Computed values

compound	space group	case	functional	remark	result
amorphous In-Ga-O with In:Ga = 1:5	-	O atom (of a hydroxyl; neighbours Ga at 1.87 Å (which has 4 O), In at 2.19 Å (5 O); H at 0.999 Å; 1.0 Å from the defect) at interstitial H (charge +1; as a hydroxyl; nearest metals Ga at 2.4 Å, In at 2.6 Å, Ga at 2.7 Å, Ga at 2.9 Å and Ga at 3.0 Å)	LAK on r²SCAN geometries	such values missed their lab check; a learned potential made the glass	¹⁷O NMR quadrupolar coupling parameter C_Q 6.24 MHz; ηQ 0.58
single Mo adatom at a triangular-microfacet step edge (B step) on the (111) face of Ag	-	-	GGA-PBEsol	the same calculation in r2SCAN+rVV10 missed its lab check on metal adatoms; the adatom is metastable, as it's lower once it enters or rearranges the surface	adsorption energy at the base of the step, with respect to an isolated atom (negative means binding) -3.068 eV
non-crystalline In–Ga–Zn oxide with [In]:[Ga]:[Zn] = 1:4:1	-	O atom (bonded to 3 Ga; 2.00 Å from the defect) at an O vacancy holding one H (charge -1; as H on metal; the missing O was bonded to 3 Ga; nearest metals Ga at 1.5 Å, Ga at 2.1 Å, Ga at 2.4 Å, Ga at 3.7 Å and Ga at 3.8 Å)	LAK on r²SCAN geometries	such values missed their lab check; a learned potential made the glass; metals trap two of the electrons, and in HSE06 such forms are almost never as stable as charge +1	¹⁷O NMR quadrupolar coupling parameter C_Q 5.48 MHz
additional He atom in a-Ta4N5	-	averaged over supercells, no ZPE correction	r²SCAN	not checked against measurements; a cell of the glass isn't fully settled; the settled glass's own saddles weren't calculated, which makes the barrier unsure; for H in metallic glasses such barriers are mostly above the measured ones; a learned potential made the glass	activation energy of permeation per atom, from He gas 3.61 eV; diffusion activation energy 2.88 eV
ZnO	-	Ag–N complex (Ag(Zn)–N(O)), charge -1, spin 1/2, about C3v symmetry, nucleus: Ag with 1 N at 2.14 Å and 3 O at 2.25 to 2.26 Å, part of the defect, 2.14 Å from the atom with the most spin	DD-PBE0 on HSE06 geometries	transition-metal guests' couplings missed their lab check; the orbital term is left out, and may be large	a_iso(¹⁰⁷Ag) -25.9 MHz; anisotropic ¹⁰⁷Ag hyperfine constant b (A∥ = a + 2b) -26.1 MHz
H-decorated C_Si near the (001) Si–HfO2 interface	-	3.2 Å below the upper HfO2/Si(001) interface (interface 1), in the Si	HSE06	one site in one model; one charge is only metastable; the passivant doesn't stay bonded at the defect; its depth differs with its charge; this method missed its lab check	energy of the +1/0 charge transition level above the valence-band maximum of silicon 1.55 eV
amorphous In-Ga-Zn oxide (In:Ga:Zn = 2:3:1)	-	Zn atom (bonded to 4 O; 3.23 Å from the defect) at interstitial H (charge -1; as a hydroxyl; nearest metals Ga at 2.5 Å, In at 2.7 Å, Ga at 2.9 Å, In at 2.9 Å and Ga at 3.1 Å)	r²SCAN	not checked against measurements; a learned potential made the glass; metals trap two of the electrons, and in HSE06 such forms are almost never as stable as charge +1; without the cell's charged background, about 0.2 eV higher per unit of positive charge; with the core hole its sign may differ	Zn 1s XPS binding energy shift (initial-state approximation) referenced to the mean of all Zn sites in the defect-free film -0.45 eV; initial-state Zn 1s core-level binding energy shift relative to the same atom in the defect-free structure -0.02 eV
C-type Y2O3	-	Ge–Si complex (Ge(Y)–Si(Y)), charge +1, spin 1/2, on the Y site with 6 O at a mean 2.28 Å and the Y site with 6 O at a mean 2.28 Å, about C1 symmetry, nucleus: Si with 4 O at 1.66 to 1.69 Å, part of the defect, 3.97 Å from the atom with the most spin	PBEsol on HSE06 geometries	this charge is never the stable one	spin density integrated over the atom's Voronoi cell 0.001 electrons
BN	No. 216	Sr-on-B substitution	r²SCAN with HSE06 band edges + a polaron self-interaction correction	not converged with the cell's size; this method missed its lab check on levels	zero-phonon transition energy for electron capture by the q = 0 defect 3.49 eV; reorganisation energy λ for electron capture by a centre of charge 0 0.67 eV; mean phonon energy ħω for electron capture at q = 0 108 meV; lower limit on the Huang–Rhys factor for electron capture by a center of charge 0 6.2; classical NMP barrier (e⁻ capture, initial charge state 0) 2.97 eV; emission FWHM at 300 K for electron capture in charge state 0 0.64 eV
Cp(ads) → cyclo[CCHCHCHCH](ads) + H(ads) on the Al-terminated (10-11) surface of Ni2Al3	-	-	harmonic transition-state theory on RPBE//rev-vdW-DF2	a much lower path may exist	lg(k_fwd/s⁻¹) at 200 °C -3.4; lg(k_fwd/s⁻¹) at 300 °C -0.5; lg(k_fwd/s⁻¹) at 400 °C 1.6; log10 of the backward rate constant in site⁻¹ s⁻¹ at 300 °C and unit coverages -2.4
amorphous Ga-Zn-O with Ga:Zn = 1:2	-	O atom (bonded to 4 Zn; 3.31 Å from the defect) at an O vacancy holding one H (charge +1; as H on metal; the missing O was bonded to 1 Ga and 2 Zn; nearest metals Ga at 1.8 Å, Zn at 1.9 Å, Zn at 2.4 Å, Zn at 3.3 Å and Zn at 3.4 Å)	r²SCAN	not checked against measurements; a learned potential made the glass; without the cell's charged background, about 0.2 eV higher per unit of positive charge; with the core hole its sign may differ	O 1s XPS binding energy shift (initial-state approximation) referenced to the mean of all O sites in the defect-free film 0.08 eV; initial-state O 1s core-level binding energy shift relative to the same atom in the defect-free structure 0.10 eV
4H-SiC	-	Mg–Si complex (Mg(Si)–Si(C)), hexagonal (h) Si site and quasicubic (k) C site, spin moment 1 μB (q = +1) and 0 μB (q = 0), metastable at q = 0	HISS	it has rearranged away from the named sites; one charge is never the lowest (negative U); such values missed their lab check	vertical luminescence energy for conduction-band electron capture, initial defect charge +1 1.73 eV; vertical photoionization energy for electron emission from charge state 0 3.27 eV; vertical emission energy for recombination of a valence band hole with the defect in charge state 0 0.41 eV; vertical photoionization energy for hole emission from charge state +1 1.95 eV
O atom in an interstitial position near the boundary between orthorhombic Hf0.5Zr0.5O2(100) and amorphous SiO2	-	0.2 Å into the orthorhombic Hf0.5Zr0.5O2 from interface 1, bonded to 1 Hf + 2 Zr at charge +1, bonded to 1 Hf + 2 Zr at charge -2	HSE06	one site in one model; the defect moves or rebonds away from this site; this method missed its lab check	effective U for charge state 0 0.95 eV; effective U for charge state -1 -1.56 eV
reaction AlH(CH3)2* → AlH(CH3)* + CH3* on Al-terminated Al3Ta(110) precovered with 3.6 N(CH3)2 per nm²	-	lateral cell area: 1.4 nm²	r²SCAN+rVV10//rev-vdW-DF2	the same calculation in rev-vdW-DF2 missed its lab check on clean surfaces' barriers; the layer rearranges into a higher form than its reference, and a lower one may exist; only an estimate, as no saddle converged	ETS − EIS, with the adsorbed reactant as initial state 0.25 eV; ΔΔE_TS (covered − clean, each vs. gas phase) 0.32 eV
polar orthorhombic (Pca21) HfO2 with Sc on 3.12% of the cation sites and P on 3.12% of the cation sites	-	stress-free, one quasi-random Hf30ScPO64 cell, uniform polarization reversal with the polar and spacer layers swapping roles	r²SCAN+rVV10	not checked against measurements; another path to the same state is lower	polarisation switching barrier 87.6 meV per formula unit
Ge dangling bond back-bonded to three Ge atoms near the GeO2/Ge(001) interface	-	1.5 Å into the Ge from interface 2, total charge 0, reaction: Ge• + H2O → Ge-OH + H	r²SCAN+rVV10	one path at one site in one model; not checked against measurements	formation energy of the initial state from the neutral dangling bond and gas-phase H2O -0.41 eV
zinc-blende CdS	F-43m	vanadium (V, which isn't a vacancy) on Cd's site	HSE06	this method missed its lab check on levels	emission linewidth at 300 K for hole capture by the 0 charge state 0.42 eV
Rh(CH2CHCH2)3 adsorbed on the Rh(100) surface	-	-	detailed balance with unit sticking on RPBE//rev-vdW-DF2	the same calculation in rev-vdW-DF2 missed its lab check on binding energies; a bond is so stretched that an adsorbate may be little more than its pieces	log10 of the thermal desorption rate constant k_des in s⁻¹ at 200 °C 1.2; log10 of the thermal desorption rate constant k_des in s⁻¹ at 300 °C 4.1; log10 of the thermal desorption rate constant k_des in s⁻¹ at 400 °C 6.2
HF-covered tetragonal SrTiO3(001), SrO-terminated, at 14.9 HF per nm², starting from the bare surface	-	A = 1.21 nm² per surface cell	r²SCAN+rVV10	a rebuilt layer, which a real surface needn't reach	⟨q_Bader⟩ before modification, lifted surface Sr bonded to 6 added F 1.61 e; mean q_Bader(Sr) after modification, lifted surface Sr bonded to 6 added F atoms 1.72 e; mean intact Sr–O back-bond length prior to modification for a raised surface Sr atom that binds 6 added F 2.733 Å; final mean length of the Sr–O back bonds that survive modification, for surface Sr lifted and bonded to 6 added F 2.873 Å
Ce in place of Hf at the 180° domain wall on (010) in polar orthorhombic (Pca21) Hf0.5Zr0.5O2	-	with the tetragonal pattern kept and the polar layers in register, cations ordered in planes that alternate along c, charge 0, defect at (0, 0, 0) of the non-polar parent's cell, one defect per 53 Å² of wall, wall moving with oxygen staying in its cation tetrahedron	r²SCAN on r²SCAN+rVV10 geometries	not checked against measurements; the wall slides freely from some places	overall energy barrier for the domain wall to pass the defect, easier direction 0.384 eV; largest overall uphill energy for the domain wall to get past the defect, harder of the two directions 0.405 eV
the gas-phase dissociative ionization e⁻ + Hf(OMe)4(OMe2) → Hf(OMe)4⁺ + Me2O + 2 e⁻	-	-	B2GP-PLYP-D3(BJ)//ωB97X-D3(BJ)	not checked against measurements	0 K thermochemical limit for the reaction 9.70 eV
freestanding (111) film of cubic-phase CeO2 (fluorite, space group Fm-3m) with a thickness of 6 cation layers	-	1x2 cell, bare film, Zr-doped at 1 Ce sites, cell area 102 Å², dopants at the surface cation sites	PBEsol on r²SCAN+rVV10 geometries	the same calculation in r2SCAN+rVV10 missed its lab check	segregation energy from the film's middle (negative if favorable) 0.162 eV per Zr
H_int in a-InGaSnZnO, In:Ga:Sn:Zn = 2:1:1:2	-	n = 18 electron-trap sites, EF = E_CBM	DD-PBE0	a learned potential made the glass; not checked against measurements	fraction of sites with stable charge state +1 89 %; fraction of sites with stable charge state -1 11 %
amorphous In-Ga-Zn oxide (In:Ga:Zn = 5:1:3)	-	Zn atom (bonded to 4 O at 1.92 to 2.04 Å) (the 3rd highest in coupling of 3 such), defect-free, quenched sample 5	HSE06 on r²SCAN geometries	such values missed their lab check; a learned potential made the glass	C_Q(⁶⁷Zn) -22.0 MHz
monoclinic HfO2(001) after amination, with bridge-bonded NH2 at 3.8 nm⁻² and bridge-bonded OH at 3.8 nm⁻²	-	surface Hf atom (bonded to 5 O and N, and to O of the adsorbate; 1.2 Å below the adsorbate-free surface's top heavy atom) beside reacted H2O (split into OH (on Hf) and H (on N)), θ = 0.95 nm⁻²	r²SCAN on r²SCAN+rVV10 geometries	the surface is metastable, as it has a lower form; other products may be lower	ground-state Bader charge of Hf 2.62 e; final-state Bader charge of Hf, including the core-hole charge 2.77 e
Ni(CH2CHCH2)* → Ni* + CH2CHCH2* on the Ni(111) surface	-	-	harmonic transition-state theory on optB88-vdW//rev-vdW-DF2	the same calculation in rev-vdW-DF2 missed its lab check on barriers	lg(k_fwd/s⁻¹) at 200 °C 7.4; lg(k_fwd/s⁻¹) at 300 °C 8.2; lg(k_fwd/s⁻¹) at 400 °C 8.7; log10 of the backward rate constant in site⁻¹ s⁻¹ at 300 °C and unit coverages 10.7
non-crystalline In–Ga–Zn oxide with [In]:[Ga]:[Zn] = 1:2:1	-	O atom (bonded to 2 Ga and 1 Zn at 1.85 to 2.07 Å), undefected host, quenched structure no. 6	r²SCAN	such values missed their lab check; a learned potential made the glass	¹⁷O NMR quadrupolar coupling parameter C_Q 4.55 MHz; ηQ 0.30
reaction MoCp2Cl2* → MoCpCl2* + (Cp)* on Mo(110) precovered with 9.1 NH per nm²	-	lateral cell area: 1.75 nm²	r²SCAN+rVV10//rev-vdW-DF2	the same calculation in rev-vdW-DF2 missed its lab check on clean surfaces' barriers; the layer has a lower arrangement that the search missed; the layer rearranges into a higher form than its reference, and a lower one may exist; the clean surface's value is doubtful; the clean surface was searched harder than the layer; only an estimate, as no saddle converged; it binds differently on the clean surface	ΔΔE_TS (covered − clean, each vs. gas phase) 2.03 eV
reaction CH3C* → CH3* + C* on Al-terminated D023-ZrAl3(110)	-	-	harmonic transition-state theory on optB88-vdW//rev-vdW-DF2	the same calculation in rev-vdW-DF2 missed its lab check on barriers	lg(k_fwd/s⁻¹) at 200 °C -0.4; lg(k_fwd/s⁻¹) at 300 °C 2.0; lg(k_fwd/s⁻¹) at 400 °C 3.7; log10 of the backward rate constant in site⁻¹ s⁻¹ at 300 °C and unit coverages 2.7
wurtzite Zn0.67Mg0.33O(0001) film sandwiched between Rh-terminated RhAl(001) electrodes under short-circuit conditions	-	8 cation planes thick, ordered alloy with zigzag chains of the rarer cation, CsCl-type RhAl strained to fit the film, abrupt single-domain model, at the interface that the polarization points toward	r²SCAN+rVV10	not checked against measurements; the electrode is strained by up to 5.8%	areal number density of film Zn to electrode Rh contacts 22.0 per nm²; shortest Zn(film)–Rh(electrode) distance 2.59 Å; mean contact distance d(Zn_film–Rh_electrode) 2.77 Å; areal number density of film Mg to electrode Rh contacts 9.8 per nm²; shortest Mg(film)–Rh(electrode) distance 2.76 Å; mean contact distance d(Mg_film–Rh_electrode) 2.88 Å
α-Al2O3	R-3c	C on Al's site next to Si on Al's site, charge -1, spin 1/2, about C1 symmetry, nucleus: O with 3 Al at 1.76 to 1.84 Å, 2.29 Å from the atom with the most spin	DD-PBE0 on HSE06 geometries	-	¹⁷O isotropic hyperfine coupling constant -74.8 MHz; ¹⁷O dipolar hyperfine coupling T (A∥ = a_iso + 2T) -15.7 MHz; oxygen-17 quadrupole coupling constant (QCC) 3.15 MHz; spin density integrated over the atom's Voronoi cell 0.090 electrons
beta-Ga2O3 (010) (clean surface)	-	surface Ga atom (bonded to 4 O; 0.1 Å below the adsorbate-free surface's top heavy atom; one of 2 alike) beside reacted SiHMe3 (split into C3H9Si (on O) and H (on Ga)), θ = 0.73 nm⁻²	HSE06 ΔSCF on r²SCAN+rVV10 geometries	its lab check passed, but had no case like this; the surface is metastable, as it has a lower form; other products may be lower	EB(Ga 2p3/2) − EB(substrate Ga 2p3/2) 0.05 eV